{"compound": "free-standing slab model of the anatase (I41/amd) TiO2 (101) surface containing 6 cation layers", "system": "(2×1) surface supercell, unpassivated, 1 Ta_Ti + 1 N_O per 39 Å², dopants in the subsurface (second) cation layer", "method": "LDA on r2SCAN+rVV10 geometries", "remark": "not checked against measurements", "solution energy (taking up monoclinic TaON and giving off rutile TiO2) [eV per Ta]": 0.498, "Δ(E_vac,near − E_vac,far) on doping (faces near to and far from the dopants) [eV]": 0.25}